Computed values

Formula, Case, Theory, Remark, Initial-state oxygen 1s core-electron binding energy minus its mean value in the film without defects [eV], Initial-state chemical shift of the O 1s XPS binding energy from the same atom's defect-free value [eV]
"InGaZnO4 (amorphous, low density, 5.24 g/cm³)", "O atom (of a hydroxyl; neighbours Zn at 1.91 Å (which has 4 O), Zn at 2.03 Å (4 O); H at 1.005 Å; 1.0 Å from the defect) at interstitial H (charge -1; as a hydroxyl; nearest metals Zn at 2.4 Å, Zn at 2.4 Å, Ga at 2.6 Å, In at 2.9 Å and In at 3.5 Å)", r2SCAN meta-GGA, "not checked against measurements; a learned potential made the glass; it may ionize in a larger cell; metals trap two of the electrons, and in HSE06 such forms are almost never as stable as charge +1; without the cell's charged background, about 0.2 eV higher per unit of positive charge; with the core hole its sign may differ", -0.05, 0.41